| crystal | space group | theory | average plasma frequency [eV] |
|---|---|---|---|
| CaAu4Cd2 | I4/mmm | r2SCAN+rVV10, from the Fermi surface | 5.40 |
| Ni₈Bi₈SI | P4 | r2SCAN+rVV10, from the Fermi surface | 2.46 |